First-principles data

Task: estimate the HSE06 result for a Li–Sc defect pair (Li_Al–Sc_Al) in wurtzite aluminium nitride (space group P6_3mc) (charge -1, spin 1/2, about Cs symmetry, nucleus: N with 3 Al at 1.84 to 1.89 Å, 1 Li at 1.98 Å and 1 Sc at 2.78 Å, 3.35 Å from the atom with the most spin).
Answer: net p spin on the atom (in its PAW sphere) 0.018 electrons

Task: estimate the HSE06 result for an Y-on-Hf substitution in hafnon (hafnium(IV) silicate) (charge 0, spin 1/2, about C1 symmetry, nucleus: O with 1 Si at 1.64 Å and 2 Hf at 2.14 to 2.26 Å, 2.66 Å from the atom with the most spin) (remark: the defect's images may have set the spin's place).
Answer: net p spin on the atom (in its PAW sphere) 0.012 electrons

Q: What does HSE06 give for a B–N defect pair (B_Si–N_O) in disilicon dinitride oxide (space group Cmc2_1) (charge -1, spin 1/2, about C1 symmetry, nucleus: N with 1 B at 1.60 Å and 2 Si at 1.70 to 1.71 Å, 2.43 Å from the atom with the most spin)?
A: The net p spin on the atom (in its PAW sphere) is 0.041 electrons.

Q: What does HSE06 give for Al on Ge's site next to N on O's site in rutile GeO2 (space group P42/mnm) (charge +1, spin 1/2, about C1 symmetry, nucleus: O with 2 Ge at 1.85 to 1.87 Å and 1 Al at 1.92 Å, 2.39 Å from the atom with the most spin) (remark: this charge is never the stable one)?
A: The net p spin on the atom (in its PAW sphere) is 0.059 electrons.